Calculations on an ordered monolayer of the phosphonic acid C6H6F9O3P (R-PO(OH)2 → RPO3H* + H*, R = 1H,1H,2H,2H-perfluorohexyl, H* on a surface anion) on pristine anatase TiO$_{2}$(101) (2.07 molecules per nm², 2 per cell) with optB88-vdW on rev-vdW-DF2 geometries (remark: not checked against measurements) yield a monolayer formation energy per molecule from the uncoated substrate and the vapor (negative values favorable) of -2.97 eV.
With ωB97X-D3(BJ), we obtain for the metathesis reaction WH(CH$_{3}$)$_{5}$ + AlH$_{3}$ → WH$_{2}$(CH$_{3}$)$_{4}$ + AlH$_{2}$(CH$_{3}$) in the gas phase a r(W–H) for the bond formed in the first product of 1.68 Å, a Mayer bond order (MBO) of the newly formed W–H bond in the first product of 0.92, a q$_{Hirshfeld}$(W) in product 1 of 0.54 e, an Al-C bond length in the second product (bond formed by the reaction) of 1.95 Å, a Mayer bond index for the Al-C bond formed in the second product of 1.07 and a partial atomic charge of aluminum in the second product (Hirshfeld method) of 0.52 e.